Hf3GeC (Cmcm), on the lattice of Hf3SiC
functional: MACE-MPA-0 (machine-learned potential)
remark: without LO-TO splitting
highest optical phonon frequency at Γ: 519 cm^-1

AgAu₃Bi₂ (I4/mmm)
functional: SevenNet-0 (machine-learned potential)
remark: without LO-TO splitting
highest optical phonon frequency at Γ: 124 cm^-1